First-principles data

1. Sn$_{2}$GeCuSe$_{4}$ (Pm, no. 6): DFT-HSE06 electronic DOS in a window of about ±0.2 eV centered on the Fermi energy 0.303 states/eV per atom
2. Hg$_{2}$GeS$_{4}$ (I-42m, no. 121): DFT-r2SCAN electron effective mass m* 0.18 m₀